Relaxed structures from a DFT study of 4H-SiC (P63mc) with Pb on 1.56% of the C sites (7.6×10²⁰ cm⁻³); periodic array of neutral dopants, site beside 4 Si (hexagonal), at the undoped r2SCAN lattice

They can include metastable forms, forms that only their symmetry keeps from distorting, and reference structures, such as a clean host or a free molecule. Many lattices were held, and may come from another functional.

A doped cell (63 C, 1 Pb and 64 Si atoms), relaxed in r2SCAN on the undoped crystal's lattice:
128
Lattice="0 0 10.0772 12.3113 0 0 -6.1556 10.6619 0" pbc="T T T"
Si 3.091 0.005 0.009
Si 6.143 0.005 0.009
Si -1.539 2.664 0.003
Si 1.549 2.674 0.009
Si 4.617 2.665 0.004
Si 7.684 2.674 0.009
Si -3.078 5.331 0.002
Si 0.001 5.331 0.002
Si 3.075 5.318 0.009
Si 6.158 5.318 0.009
Si -4.618 7.997 0.003
Si -1.539 7.997 0.002
Si 1.54 7.997 0.003
C 0.057 0.033 1.784
C 9.176 0.033 1.784
C 4.617 7.93 1.784
C 3.087 0.003 1.89
C 6.146 0.003 1.89
C 1.546 2.672 1.89
C 4.617 2.665 1.888
C 7.687 2.672 1.89
C 10.772 2.662 1.898
C -3.078 5.331 1.891
C 0 5.331 1.891
C 3.076 5.321 1.89
C 6.158 5.321 1.89
C -1.539 7.996 1.891
C 1.542 7.998 1.898
C 7.691 7.998 1.898
Si 4.617 9.773 2.085
Si 0.013 1.78 2.51
Si 3.082 1.779 2.521
Si 6.152 1.779 2.521
Si 9.22 1.78 2.51
Si -1.539 4.443 2.524
Si 1.539 4.443 2.523
Si 4.617 4.438 2.521
Si 7.695 4.443 2.523
Si -3.077 7.108 2.524
Si 0 7.108 2.524
Si 3.082 7.095 2.51
Si 6.151 7.095 2.51
Si -4.608 9.784 2.51
Si -1.539 9.773 2.523
Si 1.53 9.784 2.51
C 3.086 1.782 4.417
C 6.147 1.782 4.417
C 0.057 1.865 4.411
C 9.177 1.865 4.411
C -1.539 4.447 4.416
C 1.532 4.446 4.412
C 4.617 4.433 4.417
C 7.701 4.446 4.412
C 3.03 7.015 4.411
C 6.204 7.015 4.411
C -3.074 7.106 4.416
C -0.004 7.106 4.416
C -4.512 9.778 4.411
C -1.539 9.766 4.412
C 1.434 9.778 4.411
Pb 4.617 9.773 4.397
Si 3.131 0.001 5.039
Si 6.103 0.001 5.039
Si -1.539 2.672 5.036
Si 1.566 2.711 5.039
Si 4.617 2.665 5.043
Si 7.667 2.711 5.039
Si -3.076 5.332 5.04
Si -0.001 5.332 5.04
Si 3.052 5.285 5.039
Si 6.182 5.285 5.039
Si -4.611 7.993 5.036
Si -1.539 7.995 5.04
Si 1.533 7.993 5.036
Si 0.333 0.192 5.182
Si 8.9 0.192 5.182
Si 4.617 7.612 5.182
C 3.091 0.003 6.929
C 6.142 0.003 6.929
C -1.539 2.669 6.922
C 1.548 2.676 6.929
C 4.617 2.665 6.933
C 7.685 2.676 6.929
C -3.078 5.331 6.929
C 0 5.331 6.929
C 3.073 5.318 6.929
C 6.16 5.318 6.929
C -4.614 7.995 6.922
C -1.539 7.996 6.929
C 1.536 7.995 6.922
C 0.059 0.034 7.022
C 9.174 0.034 7.022
C 4.617 7.928 7.022
Si 1.587 0.916 7.601
Si 4.617 0.891 7.568
Si 7.647 0.916 7.601
Si 10.772 0.903 7.559
Si 0.003 3.555 7.56
Si 3.08 3.553 7.568
Si 6.154 3.553 7.568
Si 9.23 3.555 7.56
Si -1.539 6.219 7.56
Si 1.54 6.216 7.56
Si 4.617 6.164 7.601
Si 7.694 6.216 7.56
Si -3.075 8.887 7.56
Si -0.002 8.887 7.56
Si 3.065 8.878 7.559
Si 6.168 8.878 7.559
C 10.772 0.895 9.441
C 3.072 8.882 9.441
C 6.161 8.882 9.441
C 1.586 0.916 9.456
C 4.617 0.891 9.457
C 7.647 0.916 9.456
C 0.002 3.552 9.457
C 3.08 3.553 9.457
C 6.153 3.553 9.457
C 9.232 3.552 9.457
C -1.539 6.219 9.455
C 1.541 6.219 9.457
C 4.617 6.165 9.456
C 7.692 6.219 9.457
C -3.078 8.887 9.457
C 0 8.887 9.457
Si 0.041 0.024 10.01
Si 9.192 0.024 10.01
Si 4.617 7.949 10.01

A doped cell (63 C, 1 Pb and 64 Si atoms), relaxed in r2SCAN on the undoped crystal's lattice:
128
Lattice="0 0 10.0772 12.3113 0 0 -6.1556 10.6619 0" pbc="T T T"
Si 6.156 0.003 0.002
Si 4.619 2.667 0.007
Si 7.693 2.667 0.007
Si 0 5.334 0.002
Si 3.08 5.33 0.002
Si 6.156 5.329 0.007
Si 9.231 5.33 0.002
Si -1.536 7.995 0.002
Si 1.536 7.995 0.002
Pb 0 0 1.836
C 3.182 0.003 1.888
C 6.156 0.006 1.882
C 9.129 0.003 1.888
C 4.621 2.668 1.894
C 7.69 2.668 1.894
C 1.594 2.754 1.888
C 10.717 2.754 1.888
C 0 5.339 1.89
C 3.083 5.328 1.882
C 6.156 5.326 1.894
C 9.228 5.328 1.882
C 4.568 7.905 1.888
C 7.744 7.905 1.888
C -1.532 7.992 1.89
C 1.532 7.992 1.89
Si 3.086 1.782 2.532
Si 6.156 1.778 2.521
Si 9.225 1.782 2.532
Si 4.617 4.442 2.521
Si 7.694 4.442 2.521
Si -1.568 4.486 2.515
Si 1.568 4.486 2.515
Si -3.054 7.061 2.515
Si 0 7.108 2.52
Si 3.054 7.061 2.515
Si 6.156 7.098 2.532
Si -1.486 9.777 2.515
Si 1.486 9.777 2.515
Si 0 2.154 2.655
Si -4.29 9.585 2.655
Si 4.29 9.585 2.655
C 3.074 1.775 4.426
C 6.156 1.776 4.417
C 9.237 1.775 4.426
C 4.616 4.443 4.417
C 7.695 4.443 4.417
C -1.543 4.458 4.41
C 1.543 4.458 4.41
C -3.066 7.096 4.41
C 0 7.108 4.414
C 3.066 7.096 4.41
C 6.156 7.112 4.426
C -1.523 9.769 4.41
C 1.523 9.769 4.41
C 0 1.846 4.502
C -4.557 9.739 4.502
C 4.557 9.739 4.502
Si 0 0 5.006
Si 6.156 0.001 5.045
Si 4.618 2.666 5.042
Si 7.693 2.666 5.042
Si -3.078 5.331 5.045
Si 0 5.336 5.039
Si 3.078 5.331 5.045
Si 6.156 5.33 5.042
Si -1.535 7.994 5.039
Si 1.535 7.994 5.039
Si -1.553 2.699 5.064
Si 1.553 2.699 5.064
Si -4.595 7.967 5.064
Si 4.595 7.967 5.064
Si -3.042 10.657 5.064
Si 3.042 10.657 5.064
C 0 0 6.916
C 6.156 0.001 6.932
C -1.553 2.694 6.925
C 1.553 2.694 6.925
C 4.62 2.667 6.93
C 7.691 2.667 6.93
C 0 5.333 6.928
C 3.079 5.33 6.932
C 6.156 5.327 6.93
C 9.232 5.33 6.932
C -4.599 7.97 6.925
C -1.537 7.995 6.928
C 1.537 7.995 6.928
C 4.599 7.97 6.925
C -3.046 10.659 6.925
C 3.046 10.659 6.925
Si 1.585 0.915 7.492
Si 10.726 0.915 7.492
Si 6.156 8.831 7.492
Si 4.627 0.894 7.568
Si 7.684 0.894 7.568
Si 0 3.559 7.558
Si 3.088 3.56 7.568
Si 6.156 3.554 7.563
Si 9.223 3.56 7.568
Si -1.539 6.219 7.56
Si 1.539 6.219 7.56
Si 4.616 6.208 7.568
Si 7.695 6.208 7.568
Si -3.074 8.882 7.558
Si 0 8.886 7.56
Si 3.074 8.882 7.558
C 1.598 0.923 9.349
C 10.713 0.923 9.349
C 6.156 8.816 9.349
C 4.624 0.892 9.456
C 7.687 0.892 9.456
C 0 3.556 9.454
C 3.085 3.558 9.456
C 6.156 3.554 9.458
C 9.226 3.558 9.456
C -1.54 6.219 9.454
C 1.54 6.219 9.454
C 4.616 6.211 9.456
C 7.695 6.211 9.456
C -3.076 8.884 9.454
C 0 8.886 9.454
C 3.076 8.884 9.454
Si 0 0 9.615
Si 3.087 0 10.069
Si 9.224 0 10.069
Si -1.543 2.674 10.069
Si 1.543 2.674 10.069
Si -4.612 7.988 10.069
Si 4.612 7.988 10.069
